First-principles data

| formula | symmetry | system | method | calculated band gap [eV] |
|---|---|---|---|---|
| Hf2Sn3Se10 | C2/m | +1.5% biaxial strain in the (001) plane | rev-vdW-DF2 | 0.00 |